{"formula": "W2Ru5Ni", "sg": "Amm2", "case": "+2% biaxial strain in the (001) plane", "xc": "PBEsol", "strain energy [meV atom⁻¹]": 20.16, "mean in-plane stress σ_∥ (positive = tensile) [GPa]": 11.48}